Computed values

compound  symmetry  method  result  experimental value
K2SnSe3  P-1  r²SCAN+rVV10  mass density 3.68 g/cc; E_compound − E_competing phases 7 meV/atom; cohesion energy 3.27 eV per atom  density = 3.53 g/cm³ (triclinic, single crystal, calculated from X-ray cell)
orthorhombic perovskite BaTiO3  -  r²SCAN  mass density 5.95 g/cc; E_compound − E_competing phases -40 meV/atom; cohesion energy 6.46 eV per atom  BaTiO3 (P4mm): density = 5800 kg/m³, or 5.8 g/cm³ (literature input to plate model)
Ca2GaGeN  P21/m  r²SCAN+rVV10  mass density 3.94 g/cc; E_compound − E_competing phases -20 meV/atom; cohesion energy 4.14 eV per atom  -
Lu2HgO4  C2/m  r²SCAN  mass density 10.39 g/cc; E_compound − E_competing phases 17 meV/atom; cohesion energy 5.78 eV per atom  -
Hg3HfTe2Cl6  P21/c  r²SCAN+rVV10  mass density 5.97 g/cc; E_compound − E_competing phases -47 meV/atom; cohesion energy 3.09 eV per atom  -
MgZn2Te3  Cmc21  r²SCAN+rVV10  mass density 4.99 g/cc; E_compound − E_competing phases 16 meV/atom; cohesion energy 2.80 eV per atom  -
BaCeN2  P63/mmc  r²SCAN+rVV10  mass density 6.96 g/cc; E_compound − E_competing phases -108 meV/atom; cohesion energy 5.39 eV per atom  -
HfZr2O  Pnna  r²SCAN  mass density 8.79 g/cc; E_compound − E_competing phases 21 meV/atom; cohesion energy 6.63 eV per atom; Fermi-level density of states 0.42 per eV per atom  -
Ti6Zn5In  P4/mmm  r²SCAN  mass density 6.37 g/cc; E_compound − E_competing phases 54 meV/atom; cohesion energy 3.37 eV per atom; Fermi-level density of states 0.45 per eV per atom  -
ordered Hf0.25Zr0.75N  R-3m  r²SCAN  mass density 8.83 g/cc; E_compound − E_competing phases 33 meV/atom; cohesion energy 7.25 eV per atom; Fermi-level density of states 0.30 per eV per atom  -
Fe2MnAl  I4/mmm  r²SCAN  mass density 6.36 g/cc; E_compound − E_competing phases 86 meV/atom; cohesion energy 4.14 eV per atom; Fermi-level density of states 0.73 per eV per atom  -
HfZr5C5  C2/m  r²SCAN  mass density 7.41 g/cc; E_compound − E_competing phases 51 meV/atom; cohesion energy 7.56 eV per atom; Fermi-level density of states 0.32 per eV per atom  -
YGeO  P4/nmm  r²SCAN  mass density 5.36 g/cc; E_compound − E_competing phases 95 meV/atom; cohesion energy 5.90 eV per atom; Fermi-level density of states 0.24 per eV per atom  -
Zn2BeO3  Cmc21  r²SCAN+rVV10  mass density 5.33 g/cc; E_compound − E_competing phases 17 meV/atom; cohesion energy 4.73 eV per atom  -
ZnBeO2  Pna21  vdW-DF3-opt2  mass density 4.84 g/cc; E_compound − E_competing phases 26 meV/atom  -
Nd2O2Se  P-3m1  r²SCAN  mass density 6.78 g/cc; E_compound − E_competing phases -119 meV/atom  -